When Ta4PtC3 in P63/mmc is calculated with r²SCAN, the density is 15.66 g/cm³, the energy relative to the most stable decomposition products is 40 meV atom⁻¹, the cohesive energy per atom is 8.20 eV per atom and the electronic DOS g(E_F) is 0.31 per eV per atom.